| compound | system | functional | remark | harmonic wavenumber [cm-1] |
|---|---|---|---|---|
| α-cristobalite SiO2(101) with a single-silanol density of 4.9 nm⁻² | band of the rock of CH3 bonded to C (mixed with the O-C stretch of CH2 bonded to C and O; C-C stretch of CH3 bonded to C; the 2nd highest in wavenumber of 3 such; one mode per cell) at the reacting site after the step O-H* + Hf(OEt)4 → O-Hf(OEt)3* + EtOH, 1.6 nm² supercell | PBEsol | such values missed their lab check in r2SCAN+rVV10; the product may have lower forms | 1085 |